DFT results

According to r2SCAN, Au2C (P63/mmc, hexagonal) (on the lattice of Au2B) (remark: without LO-TO splitting) has a highest phonon wavenumber at q = 0 (without LO–TO splitting) of 240 cm⁻¹.